Calculated properties

We ran HSE on gallium mononitride in Fmm2 and found that its computed smallest direct gap is 2.775 eV. In the lab, GaN (hexagonal, P63mc) shows a band gap of 3.5 eV (0 K).
We ran HSE06+D3 on MoCl₆ in P3̄1m and found that its computed smallest direct gap is 2.105 eV and its direction-averaged hole mass m_h (harmonic mean) is 2.381 m_e.
When dimagnesium silicide in Fm3̄m (+0.8% uniaxial strain parallel to [111]) is calculated with GW (G0W0 from PBE), the computed smallest direct gap is 2.320 eV. Measurements on unstrained Mg2Si (Fm-3m) find a smallest direct gap of 2.17 eV.
When C₆F₁₅P in R3̄ (at 4.5 gigapascals) is calculated with r2SCANh, the computed smallest direct gap is 5.920 eV.
When lead zinc tungstate in I4/m is calculated with DD-RSH-CAM, the computed smallest direct gap is 3.940 eV.
When Mg4Cd4Te3SSe4 in P1 (on the lattice of Mg4Pb4Te3SSe4) is calculated with HSE, the computed smallest direct gap is 1.635 eV.
When Zn₂BePbTe₄ in P3m1 is calculated with r2SCANh, the computed smallest direct gap is 1.905 eV.
When strontium dibromide in R3̄m is calculated with PBE0, the computed smallest direct gap is 6.161 eV.
We ran DD-RSH-CAM on YbCsO₂ in R3̄m (remark: 4f levels left out) and found that its computed smallest direct gap is 5.327 eV.
When Cu2In2Te3S in C2 is calculated with HSEsol, the computed smallest direct gap is 0.917 eV.
When C10H12P2O4 in P-1 is calculated with HISS+SOC, the computed smallest direct gap is 5.199 eV.
When BeNaKGeCl₆ in R3 is calculated with rVV10, the computed smallest direct gap is 4.226 eV.
When monoclinic magnesium wolframate (+1% equibiaxial strain in (001)) is calculated with M06-SX, the computed smallest direct gap is 5.650 eV. In the lab, unstrained MgWO4 (wolframite, P2/c) shows a band gap of 4.06 eV (direct, optical absorption).
We ran DD-r2SCANH on C₅H₈Cl₈Ta₂O₅ in P2₁/c and found that its computed smallest direct gap is 5.598 eV.
We ran PBE0 on BaSi₇P₁₀ in P1 (-0.8% equibiaxial strain in (001)) and found that its computed smallest direct gap is 2.136 eV.
When C₄H₉Cl₂F₃O₃PSeSb in P2₁/c (in the unit cell of C₄H₉Cl₂F₃O₃PSSb) is calculated with r2SCAN+D3(BJ)-ATM, the computed smallest direct gap is 3.725 eV.